First-principles data

* CsBa₂Cl₅ [P2₁/c]: r²SCAN+rVV10 computed smallest direct band-gap energy Eg,dir 5.72 eV
* C₁₈H₆Mn₃O₁₂ [P2₁/c]: r²SCAN+rVV10 computed smallest direct band-gap energy Eg,dir 1.42 eV